Computed values

Compound; Symmetry; System; Method; Remark; ⟨v_F⟩ [×10⁵ m/s]
PPt₅Tl; P4/mmm, No. 123; r2SCAN-relaxed structure; LAK; -; 6.90
PdTl₂; I4/mcm, No. 140; r2SCAN-relaxed structure; r²SCAN; -; 8.11
β-Ni3Sb; Fm-3m; r2SCAN structure; r2SCAN+SOC; the lattice has imaginary phonons at 295 K in one or more functionals; 5.74
V3Co; Pm-3n; r2SCAN structure; r²SCAN; -; 3.52
Ge₃LuNi; Cmmm, No. 65; structure optimized with r2SCAN, axes chosen so that b > a > c; LAK; -; 7.99
2H-CaGe₂; -; r2SCAN-relaxed structure; HSE06; -; 5.82
half-Heusler MgPdSb; -; r2SCAN-relaxed structure; r2SCAN+SOC; -; 8.93
AuH₃Ti₃; Pm3̄n, No. 223; r2SCAN-relaxed structure; r2SCAN+SOC; -; 3.71
LaMgSi₂; I4₁/amd, No. 141; r2SCAN-relaxed structure; GGA-PBEsol; -; 5.78
Ge₂Zr; Cmcm, No. 63; structure optimized with r2SCAN, axes chosen so that b > a > c; GGA-PBEsol; -; 6.03
L12 PdCu3; Pm-3m; r2SCAN structure; LAK; -; 8.79
Hg₃La; P6₃/mmc, No. 194; r2SCAN-relaxed structure; r²SCAN; -; 5.37
Ca₅CdCu₂; I4/mcm, No. 140; r2SCAN-relaxed structure; HSE06; -; 5.40
GeLuRh; Pnma, No. 62; r2SCAN-relaxed structure, b < a < c; HSE06; -; 4.93
Ge₃Mo₅; I4/mcm, No. 140; r2SCAN-relaxed structure; r²SCAN; -; 3.46
TiNiSi-type LaPtSn; -; r2SCAN-relaxed structure, b < a < c; HSE06; -; 4.50
YRhSn; P-62m; r2SCAN structure; r2SCAN+SOC; -; 4.41
Cu₄KSb₂; R3̄m, No. 166; r2SCAN-relaxed structure; HSE06; -; 10.1
D023 Al₃Zr; I4/mmm, No. 139; r2SCAN-relaxed structure; GGA-PBEsol; -; 7.28
As₂LuNi₄; P4₂/mnm, No. 136; r2SCAN-relaxed structure; HSE06; -; 4.05
L10 GaTi; -; r2SCAN-relaxed structure; r2SCAN+SOC; -; 5.13
Ag₂GeLi; Fm3̄m, No. 225; r2SCAN-relaxed structure; GGA-PBEsol; -; 10.2
ClZr; R3̄m, No. 166; r2SCAN-relaxed structure; HSE06; "without dispersion, so weakly bound layers or chains may lie too far apart; the lattice has imaginary phonons at 295 K in one or more functionals"; 2.23
Ca5Au3; I4/mcm; r2SCAN structure; r2SCAN+SOC; -; 3.46